Computed values

CoFe₄Nb₄Sb₄ [P-43m], double counting: fixed, bands: r2scan, kelvin: 600 by r2SCAN+DMFT at 600 K with a fixed double counting => magnetic ions' share of the states at the poorer edge of the gap by DMFT, taken as 0 if there is no gap or a wide band sets it 0.00 %
CaRuO₅ [C2/m] by r²SCAN => net magnetic moment 0.00 μB/atom
V₆Ta₂Sr₇KO₂₄ [R-3m] by GGA-PBEsol => volume 11.6 Å³/atom
Ti₂Li₃CsF₁₂ [P312] by HSE => calculated least direct gap 6.57 eV
ScTm₃S₆ [F222] by r²SCAN => shear modulus 38 GPa, Young's modulus 93 GPa
Mn₅Nb₄Li₆H₃₀ [I-4] by r²SCAN => calculated band gap 0.00 eV
C8HS [P1] by r2SCAN+rVV10 => density 1.99 g/cm³, energy above competing phases 32 meV/atom, cohesive energy 6.71 eV/atom
AgTeO₃ [R3] by r2SCANh => formation energy -0.68 eV/atom
CoCeB₄ [P4/mmm] by r²SCAN => formation energy -0.60 eV/atom
Sn₂Au₇ [C2/c], spin-unpolarized by r²SCAN => formation energy 0.00 eV/atom
GaGeRuO6 [P42nm] by r²SCAN => shear modulus 109 GPa, Young's modulus 283 GPa
LiSiBO₄(01-12) [R3] by r²SCAN => surface energy 1.27 J/m2
MnK₂Br₄Cl₂ [C2/m] by r2SCAN+U+rVV10 => density 3.50 g/cm³, energy above competing phases 60 meV/atom
Co₂Fe₄Li₅As₆ [P4mm] by r²SCAN => volume 16.0 Å³/atom
IrFeV₂ [Fm-3m] by r²SCAN => formation energy -0.26 eV/atom
Zn₂La₂BN₃ [Pc] by r²SCAN => density 6.32 g/cm³, energy above competing phases 62 meV/atom, cohesive energy 5.05 eV/atom, states at Fermi level 0.13 per eV per atom